Simulation summary

Cr2In (I4/mmm), (110) surface, 4.3 Å film by DFT-r2SCAN -> surface energy γ 1.37 J m⁻²
tetragonal SnO, sheet, 1 monolayer by MACE-MPA-0 (machine-learned potential) (remark: doubtful: it includes the strain energy of another functional's geometry) -> enthalpy of formation -1.35 eV/atom